Simulation summary

- Sn3Ge3SeS3Te2 [P1], P1 order with 50% unlike pairs: PBEsol crystallographic density Dx 5.730 g/cm^3, ⟨dNN⟩ 2.678 angstrom, lattice constant a 8.110 angstrom, lattice parameter b 8.234 angstrom, lattice constant c 9.183 angstrom
- AlBPSb [#24]: r²SCAN crystallographic density Dx 4.115 g/cm^3, ⟨dNN⟩ 2.209 angstrom, lattice constant a 5.378 angstrom, lattice parameter b 5.438 angstrom, lattice constant c 21.03 angstrom
- Mn2Au4Zn3 [C2/m]: r²SCAN crystallographic density Dx 12.70 g/cm^3, ⟨dNN⟩ 2.673 angstrom, lattice constant a 8.443 angstrom, lattice parameter b 4.146 angstrom, lattice constant c 8.368 angstrom, angle between the a and c axes of the conventional cell 102.5 °
- AgNa₂PS₄ [#82]: HSE06 crystallographic density Dx 2.894 g/cm^3, ⟨dNN⟩ 2.326 angstrom, lattice constant a 7.005 angstrom, lattice constant c 7.320 angstrom, average P-site bond length (4 nearest neighbors) 2.043 angstrom